Compound & Space group & Case & Method & Mean atomic volume [Å³ per atom] \\
\hline
orthorhombic CoNiCu3 & Imm2, orthorhombic & - & DFT-PBEsol & 11 \\
rhombohedral Sc2Pd4ZnIn & R-3m, rhombohedral & -0.75% biaxial strain in the (11-20) plane & PET-OMAD-S (machine-learned potential) & 16 \\